Simulation summary

| formula | case | method | remark | highest harmonic wavenumber of the defect's atoms, with the host held [cm-1] | Bader charge of that F [e] |
|---|---|---|---|---|---|
| O-site F dopant in a-Ga2O3 | fluoride-type F with two Ga nearest neighbors (1.84, 1.98 Å), defect in the +1 state | DFT-r2SCAN | a learned potential made the glass | 561 | -0.79 |